- GeO6Si2 in Ibam: TASK calculated energy difference ΔEg between the smallest direct and fundamental band gaps in TASK 0.10 eV